First-principles data

Crystal	Space group	Method	Density [g/cm³]	N(E$_F$) [per eV per atom]
PrHoAl$_4$	P6/mmm, #191	BEEF-vdW	5.22	0.46